Simulation summary

gas-phase reaction between Al(CH3)2Cl and NH2 yielding Al(CH2)(CH3)Cl and NH3 by abstraction | PW6B95-D3(BJ)//ωB97X-D3(BJ) | reaction enthalpy ΔHr (298 K): -32.0 kJ mol⁻¹
the gas-phase oxidative addition MoBr4 + CH4 → MoH(CH3)Br4 | PW6B95-D3(BJ)//ωB97X-D3(BJ) (remark: the same calculation in ωB97M-V missed its lab check on transition metals' reaction enthalpies) | reaction enthalpy ΔHr (298 K): 207.6 kJ mol⁻¹